DFT results

Calculations on the reaction O-[C3H9Si]* + InMe3 → O-InMe2* + [C3H9Si]Me (InMe3 = trimethylindium) at a full inhibitor layer of (dimethylamino)trimethylsilane (bound by SiMe3(NMe2) + H* → SiC3H9* + C2H7N; 2.8 per nm²) on a-SiO₂ with an OH site density of 4.1 sites/nm² (1.45 nm² cell) with rev-vdW-DF2//r2SCAN+rVV10 (remark: not checked against measurements; one patch of a glass that a learned potential made; the slab has a lower form) yield an apparent activation energy relative to the separated reactants of 1.69 eV, a transition-state energy relative to the adsorbed state of 2.12 eV, a ΔEr for forming the adsorbed products from the non-interacting reactants of -0.24 eV and an E(separated products) − E(separated reactants) of -0.16 eV.
With r2SCAN+rVV10, we obtain for the reaction [CH3S]* + HfCp(NMe2)3 → NMe2* + [CH3S]Hf(C5H5)(NMe2)2 (HfCp(NMe2)3 = (cyclopentadienyl)tris(dimethylamido)hafnium) at a full inhibitor layer of methanethiol (bound by MeSH → CH3S* + ½ H2; 6.3 per nm²), less one molecule per cell, on bare Ru(0001) (1.57 nm² cell) (remark: not checked against measurements; an unconfirmed saddle) an apparent activation energy relative to the separated reactants of 1.39 eV and a transition-state energy relative to the adsorbed state of 2.17 eV.
Calculations on the reaction N-H* + HfCp2Me2 → N-Hf(C5H5)2Me* + CH4 (HfCp2Me2 = bis(cyclopentadienyl)dimethylhafnium) at a full inhibitor layer of butanal (bound by butanal → C4H8O*; 0.9 per nm²) on non-crystalline Si₃N₄ with 4.3 surface NH₂ and 4.3 surface NH per square nanometer (1.16 nm² cell) with rev-vdW-DF2//r2SCAN+rVV10 (remark: not checked against measurements; its edge-sharing tetrahedra may be unusually reactive; one patch of a glass that a learned potential made; the slab has a lower form) yield an apparent activation energy relative to the separated reactants of 0.14 eV, a transition-state energy relative to the adsorbed state of 0.91 eV, a change in transition-state energy due to the inhibitor (inhibited − uninhibited, most favorable site on each) of -0.04 eV, a ΔEr for forming the adsorbed products from the non-interacting reactants of -1.69 eV and an E(separated products) − E(separated reactants) of -1.59 eV.
Calculations on the reaction Ta(NMe2)5 → Ta(NMe2)4* + NMe2* (Ta(NMe2)5 = pentakis(dimethylamido)tantalum) at a full inhibitor layer of bis(dimethylamino)dimethylsilane (bound by SiMe2(NMe2)2 → SiC4H12N* + C2H6N*; 1.3 per nm²) on bare W(110) (1.48 nm² cell) with rev-vdW-DF2//r2SCAN+rVV10 (remark: not checked against measurements; the inhibitors move aside, over an unknown barrier) yield an apparent activation energy relative to the separated reactants of 2.58 eV, a transition-state energy relative to the adsorbed state of 3.20 eV and a change in transition-state energy due to the inhibitor (inhibited − uninhibited, most favorable site on each) of 4.62 eV.
Calculations on the ligand transfer O* + NbF5 → O-NbF4* + F*, which hands F to a top Al atom (originally bonded to 3 O) on bare amorphous Al2O3 (1.11 nm² cell) with RPBE//r2SCAN+rVV10 (remark: not checked against measurements; a higher saddle may lie on the way; one patch of a glass that a learned potential made) yield an ETS relative to the separated reactants of -1.41 eV and an activation energy of the reverse reaction of -0.10 eV.